Simulation summary

In-Ga-Zn oxide (amorphous, 2:1:3 metal atomic ratio), O atom (bonded to 1 In and 3 Zn; 3.14 Å from the defect) at interstitial H (charge -1; as H on metal; nearest metals In at 1.8 Å, In at 2.5 Å, In at 2.9 Å, In at 3.2 Å and Zn at 3.3 Å) by DFT-r2SCAN (remark: such values missed their lab check; a learned potential made the glass; usually not the lowest form at this charge) -> C_Q (e²qQ/h) of ¹⁷O -2.61 MHz, quadrupolar asymmetry parameter ηQ 0.53
CHCHCHCH(C)O(a) → CHCCHCH(C)O(a) + H(a) on the Mo(111) facet by rev-vdW-DF2 -> C-H bond length in the transition state (breaking bond) 1.70 Å, imaginary frequency of the transition state (magnitude, rigid slab) 837 cm^-1, net Bader charge on the adsorbate in the activated complex -2.70 e, E_ZPE(TS) − E_ZPE(IS) -0.17 eV
AlH3(N(CH3)3)* on Al-terminated Al3Ti(110) by RPBE//rev-vdW-DF2 (remark: the same calculation in rev-vdW-DF2 missed its lab check) -> Ead (negative = bound) -0.62 eV, formation energy relative to Al(s), CH4(g), NH3(g) and H2(g) 2.75 eV
Co(0001) with 1.2 Br per nm² on its terrace, etch step *Co + *Br → CoBr(g) (the Co is an adatom, and takes Br from the terrace), 0.84 nm² cell by RPBE//r2SCAN+rVV10 (remark: not checked against measurements; the product is barely a minimum) -> backward barrier from the adsorbed product state 0.02 eV
breaking of the Si–O bond in the SiO2 model compound Si(OH)F2-OSiH3 by HF combined with H3PO4 under aqueous conditions, 3 further explicit waters, etchant at 1 mol/L, its parts already together, associative path by LC-ωPBE-D3(BJ)/SMD//B3LYP-D4 (remark: this method missed its lab check; in ωB97M-V/SMD it lies below a neighboring minimum, so is no barrier from that side) -> ΔG of TS2 vs. separated reactants (H transfer, 25 °C) 40.5 kJ mol⁻¹, Gibbs free energy change from the isolated reactants to transition state 3 (silicon–oxygen bond scission) at 25 °C 41.1 kJ mol⁻¹
anion dissociation (RhH(CO)3⁻ → Rh(CO)3 + H⁻, gas phase) by ωB97M-V//ωB97X-D3(BJ) (remark: not checked against measurements) -> E_diss at 0 K 3.30 eV
the reaction CH3C(O)2CHC(CH3)O* → acac* + O* on Ru(10-11), acac: acetylacetonate by harmonic transition-state theory on rev-vdW-DF2 (remark: this method missed its lab check on barriers) -> log10 of the forward rate constant in s⁻¹ at 200 °C 10.8, log10 of the forward rate constant in s⁻¹ at 300 °C 11.3, log10 of the forward rate constant in s⁻¹ at 400 °C 11.6, log10(k_rev/s⁻¹) at 300 °C, per site at unit coverages 1.4
C15 LaPt2 (space group Fd-3m), r2SCAN structure by r2SCAN + SOC + Boltzmann transport with a constant mean free path (remark: the same calculation in r2SCAN missed its lab check) -> ordinary low-field Hall coefficient RH at 295 K (negative for electrons) 16.1 ×10⁻¹⁰ m³/C
reaction CoH(PF3)4(g) + SiH4(g) → CoSi(s) + 4 PF3(g) + 5/2 H2(g) by r2SCAN+rVV10//rev-vdW-DF2 (remark: this method missed its lab check, putting depositions too far uphill) -> electronic energy change of the reaction, ΔE 1.65 eV, free energy of reaction, ΔGr, at 200 °C and a partial pressure of 1 bar for each gas -1.77 eV, free energy of reaction, ΔGr, at 300 °C and a partial pressure of 1 bar for each gas -2.41 eV, free energy of reaction, ΔGr, at 400 °C and a partial pressure of 1 bar for each gas -3.04 eV
amorphous InGaZnO4, O atom (bonded to 1 Ga and 2 Zn; 3.56 Å from the defect) at interstitial H (charge -1; as a hydroxyl; nearest metals Zn at 2.6 Å, Zn at 2.7 Å, In at 2.7 Å, In at 2.9 Å and Zn at 3.4 Å) by LAK on r2SCAN geometries (remark: such values missed their lab check; a learned potential made the glass; it may ionize in a larger cell; metals trap two of the electrons, and in HSE06 such forms are almost never as stable as charge +1) -> C_Q (e²qQ/h) of ¹⁷O -3.10 MHz
alpha-quartz SiO2 (space group P3221), Ga on Si's site next to N on O's site, charge +1, spin 1/2, about C1 symmetry, nucleus: O with 1 Si at 1.60 Å and 1 Ga at 1.77 Å, 2.67 Å from the atom with the most spin by r2SCAN on HSE06 geometries (remark: in a test radical the isotropic part was over 25% off the all-electron value) -> ¹⁷O Fermi contact term -8.01 MHz, anisotropic ¹⁷O hyperfine coupling constant b (A∥ = a + 2b) -2.13 MHz
RbCu4S3 (space group P4/mmm), r2SCAN structure by HSE06 + Boltzmann transport with a constant mean free path (remark: not checked against measurements) -> transverse orbital magnetoresistance Δρ/ρ at Bλ = 100 T nm (averaged over three axes) 0.58 %, transverse orbital magnetoresistance Δρ/ρ at Bλ = 1000 T nm (averaged over three axes) 20 %, orbital Δρ/ρ (B ∥ I, three-axis average, Bℓ = 100 T nm) 0.12 %, orbital Δρ/ρ (B ∥ I, three-axis average, Bℓ = 1000 T nm) 1.6 %
a free-standing (101) film of 8 cation layers cut from polar orthorhombic (Pca21) HfO2, polar axis c, with 1 HCl taken up on each face per 36 Å² cell by one-shot HSE06 on r2SCAN+rVV10 orbitals and geometries (remark: not checked against measurements; it may have no barrier to the lower form; sensitive to the arrangement of H; only metastable; the k-mesh can miss a band edge) -> EA (bulk band edge, positive polar face) 1.63 eV, Eea relative to the bulk conduction-band edge (negatively polarised face) 3.94 eV
loss of one I atom from adsorbed MoI3 to the surface, forming MoI2* and I*, on Si-terminated MoSi2(112) in the tetragonal phase by harmonic transition-state theory on RPBE//rev-vdW-DF2 -> log10 of the forward rate constant in s⁻¹ at 200 °C 12.5, log10 of the forward rate constant in s⁻¹ at 300 °C 12.4, log10 of the forward rate constant in s⁻¹ at 400 °C 12.4, log10(k_rev/s⁻¹) at 300 °C, per site at unit coverages 8.6
Pt(CH3)(cod) adsorbed on Si-terminated PtSi(011) (axes b < a < c), cod: 1,5-cyclooctadiene by r2SCAN+rVV10//rev-vdW-DF2 (remark: the same calculation in rev-vdW-DF2 missed its lab check) -> formation energy with Pt(s), CH4(g) and H2(g) as reference states 7.64 eV
gas-phase reaction Mg(tBu)Cl → MgCl + tBu by a collision-limit estimate on ωB97M-V//PBE0-D3(BJ) (remark: not checked against measurements) -> upper-bound log10 k(p→∞) at 200 °C, with k in s⁻¹ -3.9, upper-bound log10 k(p→∞) at 300 °C, with k in s⁻¹ 0.1, upper-bound log10 k(p→∞) at 400 °C, with k in s⁻¹ 2.9